DFT results

When ordered Mg<sub>0.5</sub>Zn<sub>0.5</sub>Se (P-4m2) (pressurized to 3 GPa) is calculated with HSE06, the theoretical energy band gap is 3.13 eV. We ran PBEsol on LaCu4In (F-43m) (+1% biaxial strain in the (001) plane) and found that its frequency of the lowest Γ-point optical mode (negative values denote imaginary frequencies) is 100.8 cm⁻¹. When Ti<sub>2</sub>AlN (P6<sub>3</sub>/mmc) (shear strain of +2.25% between the [0001] and [11-20] directions) is calculated with PBEsol, the average DOS within approximately ±0.2 eV of the Fermi level is 0.456 states/eV per atom, the strain energy is 2.746 meV per atom and the stress in shear is 3.046 GPa. When KHI<sub>2</sub> (I4/mcm) is calculated with HSE06+BSE, the electron–hole binding energy of the lowest direct excitonic state is 0.626 eV, the spectral position of the lowest-energy bright exciton is 4.188 eV and the n(589 nm) with excitonic effects is 2.152. We ran r2SCAN on TiNi<sub>5</sub>Al<sub>4</sub> (P4/mmm) and found that its cell volume per atom is 12.1 Å³/atom. We ran PET-OMat-S (machine-learned potential) on Ge<sub>2</sub>Si<sub>7</sub>C (R3m) and found that its frequency of the lowest Γ-point optical mode (negative values denote imaginary frequencies) is 63.34 cm⁻¹. When WSTe (R3m) (-1.5% biaxial strain in the (0001) plane) is calculated with PET-MAD-S 1.6+D3(BJ) (machine-learned potential), the strain energy is 6.366 meV per atom and the mean in-plane stress σ<sub>∥</sub> (positive = tensile) is -3.379 GPa. We ran r2SCAN0 on Cs2RbTlCl4 (I4/mmm) (-2% uniaxial strain along [001]) and found that its theoretical lowest direct band-gap energy E<sub>dir</sub> is 5.942 eV, its strain energy is 2.160 meV per atom and its σ<sub>uniaxial</sub> (tensile > 0) is -0.861 GPa. We ran HISS on VRe2 (I4/mmm) and found that its frequency of the lowest Γ-point optical mode (negative values denote imaginary frequencies) is 159.3 cm⁻¹. We ran MS-PBEl on SrAuP (P-6m2) and found that its cell volume per atom is 23.6 Å³/atom. We ran PET-OMat-S (machine-learned potential) on Sr2IrRuFe2Ge4 (C222) and found that its frequency of the lowest Γ-point optical mode (negative values denote imaginary frequencies) is 70.65 cm⁻¹. When Be<sub>2</sub>TeO (P-4m2) is calculated with PBEsol, the average DOS within approximately ±0.4 eV of the Fermi level is 0.146 states/eV per atom. We ran MACE-MPA-0 (machine-learned potential) on NbPt<sub>2</sub> (Fd-3m) (remark: without LO-TO splitting) and found that its highest Γ-point phonon frequency is 271 cm⁻¹. We ran HSE06 on NiRh<sub>2</sub>Ga<sub>3</sub> (P4/mmm) and found that its theoretical energy band gap is 0.00 eV. We ran rVV10 on Bi<sub>3</sub>SbS<sub>3</sub>Te<sub>3</sub> (Pm) (uniaxial strain ∥ [010]: -0.8%) (remark: without LO-TO splitting) and found that its highest Γ-point phonon frequency is 218 cm⁻¹. We ran r2SCAN on BaCuSn (P6<sub>3</sub>/mmc) and found that its C<sub>33</sub> is 64.91 GPa, its C<sub>44</sub> is 21.00 GPa, its Poisson's ratio ν<sub>H</sub> in the Hill approximation is 0.324, its isotropic aggregate V<sub>P</sub> is 3.377 km/s, its transverse sound velocity v<sub>t</sub> of the polycrystalline aggregate is 1.725 km/s and its Debye characteristic temperature from elastic data is 184.8 K. When Rb<sub>2</sub>MnI<sub>4</sub> (I4/mmm) is calculated with HSE06, the frequency of the highest optical mode at Γ in the computed cell is 146.9 cm⁻¹ and the largest atomic spin magnetic moment is 4.666 μB. When NaAg<sub>2</sub>ScCl<sub>6</sub> (R-3) is calculated with r2SCAN (remark: doubtful), the conduction-band effective mass is 2.51 m0. We ran HISS+SOC on Tl<sub>3</sub>SeCl (C2/m) and found that its theoretical energy band gap is 0.62 eV. We ran HSE06 on WCu<sub>2</sub>Ni (Pmmm) and found that its Debye characteristic temperature from elastic data is 281.2 K. We ran GAM on MgCd<sub>2</sub>ZnS<sub>4</sub> (R3m) and found that its frequency of the lowest Γ-point optical mode (negative values denote imaginary frequencies) is 38.57 cm⁻¹. When TiNbSnC (P-3m1) is calculated with LDA, the average DOS within approximately ±0.2 eV of the Fermi level is 0.458 states/eV per atom. We ran PBEsol on B<sub>4</sub>PAsSb<sub>2</sub> (Amm2) ((010) plane strained biaxially by +0.75%) and found that its frequency of the lowest Γ-point optical mode (negative values denote imaginary frequencies) is 94.02 cm⁻¹, its lattice thermal conductivity at room temperature, averaged over x, y and z is 152.9 W m⁻¹ K⁻¹ and its average lattice thermal conductivity of the isotopically pure crystal at room temperature is 182.0 W m⁻¹ K⁻¹. We ran HISS on Sc<sub>2</sub>AgCu (Cmcm) and found that its theoretical energy band gap is 0.00 eV. We ran PBEsol on NaTaO2 (P63/mmc) and found that its ΔE<sub>f</sub> is -2.30 eV atom⁻¹. When NaNO<sub>2</sub> (C2) is calculated with HSE06 (remark: doubtful: it relaxed to a cell whose proportions differ from the given one's by over 8%), the ΔE<sub>f</sub> is -0.84 eV atom⁻¹. As measured, NaNO2 (Imm2) has a formation enthalpy of -358.65 kJ/mol (298 K). We ran HSE06 on Sc6BiAs2Se3 (C2/m) and found that its Debye characteristic temperature from elastic data is 369.8 K. We ran PET-OMat-S (machine-learned potential) on InGaY<sub>4</sub>N<sub>6</sub> (Cm) and found that its frequency of the lowest Γ-point optical mode (negative values denote imaginary frequencies) is 84.23 cm⁻¹. We ran PET-MAD-S 1.6 (machine-learned potential) on Cd4GeS5 (I4/mmm) and found that its G<sub>VRH</sub> is 36.19 GPa, its E<sub>VRH</sub> is 93.83 GPa, its C<sub>11</sub> is 123.9 GPa, its C<sub>12</sub> is 55.90 GPa, its C<sub>13</sub> is 50.34 GPa and its C<sub>33</sub> is 129.8 GPa. We ran PBEsol on LuGaO<sub>3</sub> (Imma) and found that its cell volume per atom is 10.9 Å³/atom. We ran HSE06 on CdIn2SiAs3P (Cm) and found that its cell volume per atom is 25.5 Å³/atom. We ran HSE06 on Pt5Au (P4/mmm) (at 15 GPa) and found that its theoretical energy band gap is 0.00 eV.